{"formula": "Ta2 V1", "sg": "#139", "xc": "r2SCAN", "elastic constant C13 [GPa]": 161.0, "elastic constant C33 [GPa]": 273.5, "elastic constant C44 [GPa]": 49.95, "Poisson's ratio (Hill average)": 0.381, "longitudinal speed of sound in a polycrystal [km/s]": 4.373, "transverse speed of sound in a polycrystal [km/s]": 1.920}
{"formula": "ordered In₀.₅Al₀.₅BAs₂", "sg": "#121", "xc": "r2SCAN", "elastic constant C13 [GPa]": 59.16, "elastic constant C33 [GPa]": 182.6, "elastic constant C44 [GPa]": 69.55, "Poisson's ratio (Hill average)": 0.232, "Vickers hardness (empirical estimate) [GPa]": 8.890, "longitudinal speed of sound in a polycrystal [km/s]": 5.804}